Simulation summary

According to r2SCAN+rVV10//rev-vdW-DF2, SiH2I2 on Si-terminated NiSi2(111) with 5.2 preadsorbed CH2CHCH2 per nm² (slab area 1.15 × 10⁻¹⁴ cm² per cell) (remark: the same calculation in rev-vdW-DF2 missed its lab check on clean surfaces; the surface itself rearranges; the layer has a lower arrangement that the search missed; the search may have missed a lower arrangement of the layer) has an adsorption energy (negative if bound) of -0.55 eV and a change in adsorption energy from the clean surface (positive if weaker) of 0.00 eV.
According to rev-vdW-DF2, Al(N(CH3)2)2Cl adsorbed on Al/Cu-terminated θ-CuAl2(101) (remark: this method missed its lab check) has an adsorption energy (negative if bound) of -2.47 eV and a formation energy (against Al(s), CH4(g), NH3(g), HCl(g) and H2(g)) of -0.28 eV.
At the rev-vdW-DF2//r2SCAN+rVV10 level, CH4 adsorbed on hydroxylated α-Al2O3(1-102), with 4.1 terminal OH and 4.1 bridging OH per nm² (coverage 0.82 per nm², intact) (remark: not checked against measurements) shows an adsorption energy (negative if bound) of -0.17 eV.
According to r2SCAN+rVV10//rev-vdW-DF2, adsorbed atomic I on Si-terminated, (112)-oriented tetragonal WSi2 predosed with Br to a coverage of 6.4 × 10¹⁴ atoms/cm² (slab area 1.24 × 10⁻¹⁴ cm² per cell) (remark: the same calculation in rev-vdW-DF2 missed its lab check on clean surfaces; the surface itself rearranges; the layer rearranges into a higher form than its reference, and a lower one may exist; the layer has a lower arrangement that the search missed) has an adsorption energy (negative if bound) of -2.12 eV and a change in adsorption energy from the clean surface (positive if weaker) of 0.72 eV.
At the RPBE//rev-vdW-DF2 level, CH3CH2I(ads) on Cl-precovered Ir(111) with an Cl areal density of 7.8 × 10^14 cm⁻² (slab area 1.03 × 10⁻¹⁴ cm² per cell) (remark: the same calculation in rev-vdW-DF2 missed its lab check on clean surfaces; the search may have missed a lower arrangement of the layer) shows an adsorption energy (negative if bound) of 0.86 eV and a change in adsorption energy from the clean surface (positive if weaker) of 1.01 eV.
At the rev-vdW-DF2 level, Rh(Me-amd)(CO)2 adsorbed on Rh(111) precovered with 7.6 CO per nm² (1.57 nm² cell, Me-amd: N,N'-dimethylacetamidinate) (remark: this method missed its lab check on clean surfaces) shows an adsorption energy (negative if bound) of -2.63 eV.
According to r2SCAN+rVV10, SiH2Cl2 adsorbate on the clean (110) surface of copper (molecular adsorption, coverage 0.93 nm⁻²) (remark: this method missed its lab check; at best metastable, as a reacted form is lower in r2SCAN+rVV10) has an adsorption energy (negative if bound) of -1.38 eV.
At the RPBE level, NH2 on Pt(111) bearing a (2×2) quarter layer of O at fcc sites (molecular adsorption, coverage 0.94 nm⁻²) (remark: not checked against measurements) shows an adsorption energy (negative if bound) of -1.70 eV.